Computed values

- W (Im-3m), Pd on W's site at the 1/2⟨111⟩ screw dislocation, Burgers vector 1/2⟨111⟩, line along ⟨111⟩, one defect per 8.2 Å of line: PBEsol Pd nearest-neighbour distance in bulk 2.75 Å, Löwdin atomic charge on Pd (bulk) 0.34 e
- Co (P6<sub>3</sub>/mmc, No. 194), Pd_Co at a basal <a>-type edge dislocation, slip vector 1/3⟨11-20⟩, slip plane (0001), line sense along ⟨1-100⟩, linear defect density 1 per 8.7 Å: RPBE Pd nearest-neighbour distance in bulk 2.56 Å, Löwdin atomic charge on Pd (bulk) 0.00 e, Hirshfeld magnetic moment of Pd in the bulk 0.30 μB
- Al (Fm-3m, No. 225), Pd substituting for Al at the unstable stacking fault for 1/6[11-2] slip on (111): r²SCAN d<sub>NN</sub>(Pd), site closest to fault plane 2.684 Å, shortest bond length of Pd in the bulk-like region away from the fault 2.787 Å, relaxation volume at a bulk-like site far from the fault plane -3.6 Å^3
- Zr (P6<sub>3</sub>/mmc, No. 194), Pd_Zr at the (0001) I2 stacking fault: r²SCAN d<sub>NN</sub>(Pd), site closest to fault plane 3.1 Å, shortest bond length of Pd in the bulk-like region away from the fault 3.094 Å, relaxation volume at a bulk-like site far from the fault plane -11.9 Å^3